Relaxed structures from a DFT study of these cases:
- interstitial Cl in IrO2 (P42/mnm)
- a neutral Ir vacancy in IrO2 (P42/mnm)
- Cl trapped at a vacancy of Ir in IrO2 (P42/mnm)
- a neutral O vacancy in IrO2 (P42/mnm)
- Cl trapped at a vacancy of O in IrO2 (P42/mnm)
- Cl migration by the interstitial mechanism in IrO2 (P42/mnm); at rest Cl takes a site of O and pushes that atom out

They can include metastable forms, forms that only their symmetry keeps from distorting, and reference structures, such as a clean host or a free molecule. Many lattices were held, and may come from another functional. Learned potentials proposed many of the starting structures, and made any amorphous part.

A supercell (1 Cl, 48 Ir and 96 O atoms), relaxed in r2SCAN:
145
Lattice="9.0115 9.0115 0 -9.0115 9.0115 0 0 9.0115 9.5318" pbc="T T T"
Ir 0.002 0.012 0.011
O 1.392 5.876 0.024
O -5.89 7.615 -0.001
Ir 4.512 9.007 0.001
O -7.581 10.394 0.024
O -3.113 10.4 0
O 1.387 10.406 0.001
O -5.858 12.144 0.006
O 3.118 12.121 0
O 1.391 14.912 -0.001
O 0.46 3.266 1.503
O 3.942 5.682 1.534
O -0.897 5.346 1.572
Ir -2.253 6.759 1.584
Ir 2.253 6.84 1.582
O -3.637 8.141 1.585
O 0.835 8.182 1.585
O 5.389 8.169 1.59
O -5.376 9.808 1.571
O -0.869 9.878 1.588
O 3.646 9.878 1.587
O 8.126 9.856 1.595
Ir -6.709 11.214 1.61
Ir -2.252 11.262 1.587
Ir 2.251 11.266 1.59
Ir 6.74 11.256 1.579
O -3.599 12.69 1.571
O 0.861 12.656 1.59
O 5.357 12.651 1.583
O -0.855 14.383 1.586
O 3.644 14.377 1.588
Ir -2.237 15.782 1.582
Ir 2.254 15.767 1.59
O 0.862 17.159 1.593
Cl -6.819 13.338 2.489
Ir -0.066 4.478 3.174
O 1.132 6.2 3.229
O -1.402 7.638 3.174
O 3.092 7.68 3.186
Ir -4.494 8.98 3.185
Ir -0.009 9.029 3.184
Ir 4.512 9.02 3.18
O -3.088 10.365 3.174
O 1.388 10.412 3.182
O 5.899 10.399 3.179
O -5.454 11.683 3.249
O -1.393 12.126 3.176
O 3.114 12.128 3.178
O 7.568 12.125 3.188
Ir -4.466 13.539 3.162
Ir -0.002 13.518 3.177
Ir 4.507 13.515 3.176
O -3.096 14.928 3.182
O 1.391 14.904 3.178
O 5.902 14.905 3.177
O -1.39 16.638 3.18
O 3.12 16.612 3.182
Ir -0.001 18.019 3.182
O 1.43 19.364 3.202
Ir -2.239 6.76 4.761
Ir 2.232 6.811 4.779
O 0.871 8.213 4.792
O -0.861 9.889 4.773
O 3.65 9.884 4.773
Ir -2.261 11.259 4.759
Ir 2.253 11.273 4.771
O -3.627 12.678 4.762
O 0.854 12.651 4.767
O 5.368 12.65 4.767
O -5.38 14.408 4.759
O -0.862 14.383 4.766
O 3.651 14.378 4.767
O 8.147 14.365 4.761
Ir -2.249 15.778 4.77
Ir 2.254 15.758 4.771
O 5.377 17.139 4.773
O -3.641 17.166 4.767
O 0.862 17.152 4.773
O 3.634 18.791 4.8
O -0.862 18.882 4.769
Ir 2.304 20.214 4.781
Ir -2.259 20.267 4.774
O 0.862 21.622 4.771
O -1.374 7.634 6.346
O -3.124 10.383 6.342
Ir -4.518 13.529 6.344
Ir 0.015 22.513 6.348
Ir 0.002 9.041 6.369
O 1.398 10.423 6.372
O -5.878 12.105 6.352
O -1.411 12.133 6.35
O 3.114 12.143 6.355
Ir -0.006 13.514 6.353
Ir 4.516 13.52 6.353
O -7.627 14.922 6.35
O -3.12 14.917 6.352
O 1.394 14.891 6.359
O 5.92 14.902 6.353
O -5.873 16.632 6.373
O -1.389 16.636 6.354
O 3.116 16.607 6.368
Ir -4.5 18.025 6.358
Ir -0.001 18.021 6.359
Ir 4.513 17.987 6.366
O -3.11 19.407 6.359
O 1.36 19.427 6.375
O -1.386 21.129 6.357
Ir -2.282 11.262 7.929
O 0.849 12.641 7.948
O -3.665 12.655 7.926
O -5.382 14.376 7.941
O -0.841 14.416 7.927
O 3.664 14.392 7.943
Ir -6.759 15.776 7.946
Ir -2.25 15.772 7.938
Ir 6.792 15.773 7.933
O -3.633 17.159 7.936
O 0.855 17.153 7.947
O -5.351 18.892 7.946
O -0.867 18.882 7.944
O 3.644 18.869 7.941
Ir -2.251 20.274 7.943
Ir 2.257 20.27 7.946
O -3.645 21.648 7.93
O 0.876 21.667 7.946
O -0.838 23.392 7.93
O -0.869 9.891 7.957
Ir 2.274 11.28 7.956
Ir 2.247 15.755 7.952
O -8.139 17.183 7.95
O 5.39 17.154 7.953
O -1.471 12.147 9.495
Ir -0.042 13.485 9.52
Ir 4.553 13.557 9.521
O -3.117 14.908 9.523
O -1.393 16.635 9.529
O 3.115 16.652 9.511
Ir -4.492 18.011 9.522
Ir -0.008 18.031 9.53
O 5.883 19.411 9.524
O -1.387 21.138 9.528
Ir 0.007 22.53 9.529
Ir 4.499 22.528 9.527
O -3.053 23.921 9.507
O -1.372 25.649 9.525

A supercell (1 Cl, 48 Ir and 96 O atoms), relaxed in r2SCAN:
145
Lattice="9.0115 9.0115 0 -9.0115 9.0115 0 0 9.0115 9.5318" pbc="T T T"
O -1.388 3.109 0
Ir -4.497 4.507 0.002
O -3.109 5.9 0
O -5.873 7.647 0.004
Ir -4.483 9.034 0.017
Ir 4.501 9.007 0
O -2.978 10.359 0.038
O 5.896 10.394 0.007
O -3.098 14.892 0.002
Ir 0.003 18.016 0.008
O -0.526 14.742 1.537
O 0.838 3.647 1.582
O -0.858 5.367 1.585
O 3.623 5.388 1.587
Ir -2.246 6.754 1.589
Ir 2.256 6.756 1.586
O -3.638 8.142 1.594
O 0.882 8.124 1.584
O 5.327 8.133 1.591
O -5.401 9.85 1.599
O -0.795 9.757 1.583
O 3.647 9.873 1.586
O 8.148 9.877 1.588
Ir -2.015 11.202 1.649
Ir -6.799 11.268 1.586
Ir 2.257 11.255 1.583
Ir 6.758 11.264 1.591
Cl -3.98 12.216 1.568
O 0.882 12.67 1.55
O 5.369 12.653 1.59
O 3.653 14.388 1.585
Ir -2.25 15.788 1.589
Ir 2.266 15.779 1.588
O 0.88 17.176 1.594
O -1.882 13.149 2.268
Ir -0.076 13.504 3.102
Ir 0.001 4.508 3.177
O 1.406 5.891 3.188
O -1.374 7.589 3.183
O 3.11 7.628 3.181
Ir -4.5 9.003 3.181
Ir 0.04 8.951 3.198
Ir 4.5 9.021 3.183
O -2.997 10.309 3.208
O 1.436 10.346 3.173
O 5.897 10.406 3.182
O 3.112 12.127 3.166
O 7.617 12.132 3.175
O -5.989 12.174 3.219
Ir 4.502 13.518 3.17
Ir -4.554 13.552 3.246
O 1.388 14.869 3.176
O 5.898 14.904 3.175
O -3.196 15.002 3.196
O 3.102 16.641 3.182
O -1.424 16.669 3.179
Ir -0.007 18.024 3.175
O 1.38 19.409 3.182
O -0.896 11.626 3.338
Ir 2.241 11.268 4.746
O 0.856 12.702 4.71
O -0.926 14.365 4.738
O 3.632 14.387 4.75
O -0.851 5.372 4.767
O 0.875 8.115 4.793
O -0.874 9.746 4.816
O -5.362 9.883 4.763
O 3.653 9.896 4.774
Ir -2.193 11.194 4.796
Ir 6.761 11.275 4.769
O -3.605 12.645 4.771
O 5.36 12.651 4.758
O -5.335 14.443 4.829
Ir -6.743 15.779 4.783
Ir -2.277 15.794 4.765
Ir 2.235 15.768 4.757
Ir 6.762 15.761 4.768
O 5.364 17.148 4.773
O -3.644 17.198 4.783
O 0.846 17.152 4.756
O -0.862 18.894 4.767
Ir 2.239 20.271 4.776
O 0.852 21.661 4.772
O 1.383 10.385 6.334
O 3.084 12.148 6.336
Ir -0.027 13.527 6.325
Ir 4.497 13.522 6.328
O 1.363 14.918 6.333
O 5.905 14.893 6.349
O 3.094 16.648 6.336
Ir -0.001 18.021 6.346
O -1.388 21.162 6.348
O -1.385 7.596 6.368
Ir 0.015 8.97 6.377
O -3.154 10.415 6.38
O -5.889 12.125 6.357
O -1.373 12.098 6.363
Ir -4.482 13.51 6.369
O -7.593 14.911 6.369
O -3.114 14.918 6.361
O -1.391 16.635 6.351
O -5.887 16.668 6.361
Ir 4.499 18.019 6.355
Ir -4.495 18.059 6.37
O -3.098 19.438 6.374
O 1.4 19.396 6.359
Ir 0.012 22.538 6.352
O -0.862 9.852 7.946
Ir 2.22 11.271 7.92
O 0.832 12.66 7.91
O -5.34 14.389 7.943
O -0.878 14.373 7.934
O 3.654 14.456 7.876
Ir -6.717 15.786 7.947
Ir -2.251 15.778 7.943
Ir 2.235 15.782 7.919
Ir 6.757 15.762 7.947
O 0.855 17.15 7.916
O 5.356 17.146 7.942
O -0.831 18.886 7.941
O 3.643 18.88 7.947
Ir 2.259 20.272 7.941
O -3.651 21.668 7.922
O 0.872 21.655 7.921
O -0.831 23.419 7.941
Ir -2.25 11.251 7.953
O -3.632 12.645 7.954
O -8.123 17.156 7.968
O -3.626 17.187 7.952
O -5.354 18.927 7.961
Ir -2.208 20.292 7.957
O 1.375 10.405 9.523
O 2.995 12.195 9.478
Ir -0.008 13.519 9.519
Ir 4.45 13.554 9.455
O 1.389 14.91 9.516
O -1.374 16.619 9.529
O 3.103 16.634 9.519
O 7.6 16.657 9.526
Ir 0.037 17.991 9.514
O 1.41 19.396 9.526
O -1.27 21.13 9.517
O 3.118 21.142 9.528
Ir 0.064 22.584 9.511
O 1.463 23.932 9.512

A supercell (1 Cl, 47 Ir and 96 O atoms), relaxed in r2SCAN:
144
Lattice="9.0115 9.0115 0 -9.0115 9.0115 0 0 9.0115 9.5318" pbc="T T T"
Cl -0.578 0.582 0.005
O 3.125 3.14 -0.001
O -1.447 3.166 -0.001
Ir -4.533 4.532 -0.001
Ir -0.012 4.509 -0.001
Ir 4.506 4.505 -0.001
O -3.13 5.91 -0.001
O 1.394 5.888 -0.001
O 5.872 5.885 -0.001
O -5.934 7.646 -0.001
O -1.392 7.622 -0.001
O 3.123 7.618 -0.001
Ir -4.512 9.012 -0.001
Ir 0.003 9.009 -0.001
Ir 4.503 9.023 -0.001
O -7.436 10.381 -0.001
O -3.111 10.396 -0.001
O 1.39 10.402 -0.001
O 5.847 10.456 -0.001
O -1.386 12.123 -0.001
O 3.1 12.142 -0.001
Ir -0.001 13.523 -0.001
O 1.365 14.944 -0.001
O -1.37 16.448 -0.001
O 0.854 3.635 1.58
O -0.864 5.376 1.59
O 3.648 5.365 1.59
Ir -2.258 6.763 1.588
Ir 2.258 6.753 1.583
O -3.651 8.148 1.587
O 0.867 8.143 1.582
O 5.376 8.156 1.58
O -5.348 9.889 1.593
O -0.861 9.873 1.587
O 3.636 9.876 1.59
Ir -6.742 11.277 1.573
Ir -2.252 11.263 1.586
Ir 2.248 11.269 1.588
Ir 6.712 11.311 1.616
O -3.644 12.654 1.592
O 0.861 12.661 1.587
O 5.332 12.689 1.582
O -0.877 14.36 1.593
O 3.621 14.402 1.581
Ir -2.266 15.753 1.573
Ir 2.217 15.805 1.604
O 0.886 17.136 1.692
O 8.119 9.908 1.753
Ir -0.002 4.505 3.175
O 1.4 5.883 3.166
O -1.39 7.621 3.174
O 3.128 7.612 3.166
Ir -4.503 9.013 3.179
Ir 0.003 9.008 3.17
Ir 4.506 9.014 3.175
O -3.113 10.4 3.173
O 1.391 10.4 3.174
O 5.862 10.433 3.195
O -5.897 12.134 3.19
O -1.39 12.125 3.173
O 3.106 12.137 3.174
O 7.588 12.162 3.195
Ir -4.505 13.516 3.185
Ir -0.002 13.514 3.179
Ir 4.491 13.532 3.172
O -3.122 14.908 3.19
O 1.404 14.896 3.189
O 5.887 14.915 3.174
O -1.386 16.616 3.176
O 3.126 16.62 3.189
Ir 0.036 17.987 3.198
O 1.408 19.408 3.176
O 0.881 8.129 4.742
Ir -6.749 15.76 4.75
O -0.858 5.371 4.762
O -3.64 8.151 4.768
O -0.859 9.871 4.76
O 3.641 9.871 4.762
Ir -6.756 11.267 4.767
Ir -2.255 11.266 4.755
Ir 2.256 11.267 4.764
O -3.65 12.66 4.77
O 0.859 12.651 4.768
O 5.362 12.66 4.76
O -5.365 14.377 4.765
O -0.858 14.383 4.768
O 3.646 14.377 4.766
Ir -2.255 15.767 4.767
Ir 2.263 15.76 4.781
Ir 6.756 15.767 4.764
O 0.882 17.14 4.789
O -3.641 17.163 4.763
O -0.859 18.883 4.771
O 3.641 18.882 4.768
Ir -2.255 20.277 4.776
O 0.859 21.662 4.763
Ir 0.035 8.976 6.334
O -3.149 10.433 6.335
O 3.114 12.134 6.341
O -1.423 12.162 6.335
Ir 4.506 13.516 6.346
O -7.608 14.896 6.342
O 5.89 14.908 6.341
O -5.886 16.62 6.342
O -1.386 7.605 6.355
O 1.407 10.396 6.355
O -5.905 12.136 6.357
Ir -4.52 13.531 6.359
Ir -0.002 13.517 6.356
O -3.124 14.915 6.357
O 1.4 14.894 6.365
O -1.39 16.632 6.357
O 3.128 16.624 6.365
Ir -4.503 18.024 6.351
Ir 0.003 18.02 6.361
Ir 4.506 18.025 6.356
O -3.113 19.411 6.357
O 1.391 19.412 6.357
O -1.39 21.137 6.357
Ir -0.002 22.526 6.351
O -0.893 9.908 7.777
O -8.126 17.136 7.839
Ir -2.298 11.309 7.914
O -3.679 12.688 7.949
O -5.391 14.402 7.949
O -0.864 14.388 7.941
O 3.648 14.376 7.941
Ir -6.795 15.805 7.927
Ir -2.258 15.774 7.943
Ir 2.258 15.765 7.948
O -3.651 17.16 7.943
O 0.867 17.155 7.949
O -5.348 18.901 7.937
O -0.861 18.884 7.944
O 3.636 18.888 7.941
Ir -2.252 20.274 7.944
Ir 2.248 20.281 7.943
O -3.644 21.665 7.939
O 0.861 21.672 7.943
O -0.877 23.371 7.937
Ir 2.27 11.277 7.957
O 0.854 12.646 7.951
Ir 6.746 15.753 7.958
O 5.376 17.168 7.951

A supercell (1 Cl, 47 Ir and 96 O atoms), relaxed in r2SCAN:
144
Lattice="9.0115 9.0115 0 -9.0115 9.0115 0 0 9.0115 9.5318" pbc="T T T"
Cl 0.049 0.047 -0.001
O 1.366 1.371 0
O -1.377 3.079 -0.001
O 3.1 3.102 0
Ir -4.506 4.506 0
Ir -0.005 4.492 0
Ir 4.501 4.502 0
O -3.117 5.894 -0.001
O 1.387 5.89 0
O 5.901 5.901 0
O -5.935 7.636 0
O -1.392 7.622 0
O 3.119 7.624 0
O 7.628 7.627 0
Ir -4.521 9.007 0
Ir -0.001 9.011 0
Ir 4.518 9.015 0
O -3.123 10.399 0
O 1.39 10.401 0
O 5.935 10.387 0
O -1.39 12.132 0
O 3.116 12.129 0
Ir 0.003 13.529 0
O 1.375 14.945 0
O 0.849 3.629 1.594
O -0.864 5.366 1.585
O 3.643 5.366 1.583
Ir -2.256 6.757 1.585
Ir 2.256 6.754 1.582
O -3.648 8.148 1.585
O 0.866 8.144 1.579
O 5.38 8.157 1.591
O -5.384 9.862 1.594
O -0.868 9.879 1.58
O 3.647 9.876 1.585
Ir -6.776 11.249 1.6
Ir -2.259 11.268 1.582
Ir 2.254 11.266 1.585
Ir 6.762 11.261 1.612
O -3.648 12.654 1.583
O 0.862 12.657 1.585
O 5.367 12.653 1.579
O -0.854 14.392 1.591
O 3.642 14.38 1.579
Ir -2.24 15.784 1.587
Ir 2.248 15.773 1.612
O 8.109 9.942 1.847
O 0.92 17.11 1.848
Ir -0.004 4.507 3.177
O 1.398 5.884 3.165
O -1.394 7.62 3.168
O 3.126 7.612 3.165
Ir -4.506 9.009 3.177
Ir -0.002 9.011 3.155
Ir 4.505 9.013 3.176
O -3.128 10.41 3.165
O 1.391 10.403 3.167
O 5.852 10.444 3.198
O -5.898 12.126 3.175
O -1.401 12.139 3.165
O 3.116 12.13 3.17
O 7.572 12.176 3.199
Ir -4.506 13.518 3.172
Ir 0.001 13.517 3.176
Ir 4.505 13.517 3.171
O -3.115 14.909 3.175
O 1.435 14.861 3.199
O 5.894 14.905 3.171
O -1.395 16.631 3.203
O 3.162 16.586 3.199
Ir -0.002 18.022 3.247
O 1.393 19.414 3.213
O 0.873 8.133 4.729
O -0.88 9.886 4.729
Ir -2.27 11.279 4.747
Ir -6.744 15.754 4.747
O -0.857 5.375 4.765
O -3.638 8.155 4.765
O 3.637 9.868 4.763
Ir -6.755 11.269 4.776
Ir 2.256 11.269 4.755
Ir 6.742 11.279 4.784
O 0.855 12.649 4.764
O -3.654 12.664 4.763
O 5.358 12.663 4.768
O -5.36 14.371 4.763
O -0.857 14.387 4.766
O 3.652 14.371 4.768
Ir -2.259 15.766 4.772
Ir 2.267 15.754 4.784
Ir 6.753 15.765 4.759
O 0.873 17.144 4.802
O -3.638 17.166 4.766
O -0.878 18.899 4.802
O 3.638 18.879 4.768
O 0.855 21.661 4.767
O -1.395 7.618 6.327
Ir -0.003 9.01 6.284
O -3.161 10.445 6.333
O 1.391 10.403 6.319
O -1.439 12.175 6.332
O -7.577 14.861 6.333
O -5.85 16.586 6.332
O -5.895 12.13 6.362
O 3.113 12.126 6.356
Ir -4.506 13.518 6.36
Ir -0.004 13.518 6.354
Ir 4.505 13.518 6.359
O -3.118 14.905 6.36
O 1.398 14.896 6.366
O 5.897 14.908 6.356
O -1.394 16.632 6.363
O 3.126 16.624 6.366
Ir -4.506 18.02 6.354
Ir -0.001 18.023 6.376
Ir 4.505 18.024 6.355
O -3.128 19.421 6.366
O 1.392 19.415 6.364
O -1.401 21.15 6.366
Ir 0.001 22.528 6.355
O -0.909 9.936 7.684
O -8.091 17.111 7.684
Ir 2.236 11.248 7.931
Ir -2.249 11.26 7.919
O 0.849 12.64 7.937
O -0.864 14.377 7.946
O 3.643 14.377 7.948
Ir -6.764 15.774 7.919
Ir -2.256 15.768 7.946
Ir 2.256 15.766 7.949
Ir 6.771 15.783 7.944
O -3.648 17.159 7.946
O 5.38 17.169 7.941
O -5.384 18.873 7.938
O 3.647 18.887 7.946
Ir -2.258 20.279 7.949
Ir 2.255 20.278 7.947
O -3.648 21.666 7.948
O 0.862 21.669 7.946
O -0.854 23.404 7.94
O -3.644 12.654 7.952
O -5.369 14.38 7.952
O 0.866 17.156 7.952
O -0.867 18.891 7.952

A supercell (1 Cl, 48 Ir and 95 O atoms), relaxed in r2SCAN:
144
Lattice="9.0115 9.0115 0 -9.0115 9.0115 0 0 9.0115 9.5318" pbc="T T T"
Cl 1.127 1.553 0
O -1.393 3.116 0
Ir -4.502 4.511 -0.001
Ir 0.005 4.525 -0.001
Ir 4.503 4.502 -0.001
O -3.118 5.906 -0.001
O 1.39 5.91 -0.001
O 5.868 5.87 -0.001
O -5.925 7.639 -0.001
O -1.391 7.627 -0.001
O 3.114 7.613 -0.001
Ir -4.515 9.02 -0.001
Ir 0 9.012 -0.001
Ir 4.501 9.001 -0.001
O -3.12 10.403 -0.001
O 1.39 10.401 -0.001
O 5.878 10.402 0
O -5.867 12.143 0
O -1.396 12.116 -0.001
O 3.123 12.129 -0.001
Ir -0.01 13.505 -0.001
O 1.385 14.892 -0.001
O -1.48 16.491 -0.001
Ir -0.152 17.848 -0.001
O 0.906 3.719 1.626
O -0.867 5.375 1.59
O 3.645 5.363 1.599
Ir -2.255 6.768 1.584
Ir 2.252 6.759 1.591
O 5.353 8.129 1.589
O -3.651 8.155 1.586
O 0.864 8.152 1.587
O 8.043 9.775 1.604
O -5.356 9.887 1.609
O -0.865 9.871 1.587
O 3.643 9.869 1.585
Ir -2.257 11.26 1.591
Ir 2.256 11.265 1.58
Ir 6.749 11.259 1.587
O -3.643 12.659 1.598
O 0.863 12.652 1.585
O 5.383 12.67 1.582
O -0.885 14.351 1.591
O 3.651 14.391 1.581
Ir -2.291 15.726 1.602
Ir 2.245 15.762 1.587
O 0.798 17.086 1.599
Ir -6.707 11.323 1.679
Ir -0.002 4.521 3.186
O 1.386 5.91 3.187
O -1.39 7.625 3.175
O 3.116 7.619 3.179
Ir -4.506 9.012 3.181
Ir 0.001 9.013 3.174
Ir 4.505 9.007 3.174
O -3.116 10.402 3.184
O 1.387 10.404 3.165
O 5.883 10.41 3.176
O -1.389 12.119 3.178
O 3.128 12.133 3.156
O 7.635 12.118 3.17
Ir -4.489 13.531 3.2
Ir -0.004 13.513 3.174
Ir 4.514 13.526 3.164
O -3.121 14.912 3.2
O 1.395 14.896 3.176
O 5.896 14.918 3.167
O -1.402 16.61 3.181
O 3.106 16.64 3.171
Ir -0.014 18.008 3.181
O 1.39 19.427 3.21
O -5.839 12.139 3.255
Ir 2.26 11.27 4.732
O 5.39 12.672 4.747
O 3.653 14.392 4.749
Ir -2.255 6.76 4.757
Ir 2.252 6.763 4.771
O -3.644 8.149 4.765
O 0.867 8.154 4.763
O -0.865 9.87 4.764
O 3.643 9.871 4.753
Ir -2.249 11.263 4.771
Ir 6.762 11.263 4.76
O -8.144 12.664 4.775
O -3.622 12.672 4.784
O 0.868 12.664 4.756
O -5.358 14.392 4.782
O -0.874 14.376 4.759
O 8.138 14.376 4.772
Ir -2.255 15.771 4.774
Ir 2.252 15.774 4.76
O -3.644 17.16 4.766
O 0.867 17.165 4.768
O -0.865 18.881 4.767
O 3.643 18.883 4.778
Ir 2.26 20.282 4.799
Ir -0.014 8.997 6.35
O 1.39 10.416 6.321
O 3.173 12.139 6.276
Ir -0.002 13.532 6.345
Ir 4.522 13.531 6.331
O 1.386 14.921 6.344
O 5.891 14.912 6.331
O -3.116 19.414 6.347
O -1.402 7.599 6.35
O -3.129 10.41 6.355
O -5.884 12.133 6.374
O -1.377 12.118 6.361
Ir -4.498 13.526 6.367
O -7.617 14.896 6.354
O -3.116 14.918 6.364
O -5.905 16.64 6.36
O -1.39 16.636 6.356
O 3.116 16.63 6.351
Ir -4.506 18.024 6.35
Ir 0.001 18.025 6.356
Ir 4.505 18.019 6.356
O 1.387 19.416 6.366
O -1.389 21.131 6.352
Ir -0.004 22.524 6.356
O -0.968 9.776 7.927
Ir -2.262 11.259 7.944
Ir 2.304 11.323 7.851
O -3.629 12.669 7.949
O 0.906 12.73 7.905
O -5.361 14.391 7.95
O -0.867 14.386 7.941
O 3.645 14.375 7.932
Ir 6.721 15.726 7.929
Ir -6.767 15.762 7.944
Ir -2.255 15.779 7.946
Ir 2.252 15.77 7.939
O -8.213 17.086 7.932
O 5.353 17.14 7.941
O -3.651 17.166 7.945
O 0.864 17.164 7.943
O -5.356 18.899 7.922
O -0.865 18.882 7.943
O 3.643 18.881 7.946
Ir -2.257 20.272 7.94
O -3.643 21.67 7.933
O 0.863 21.664 7.945
O -0.885 23.362 7.94
Ir 2.256 20.277 7.95
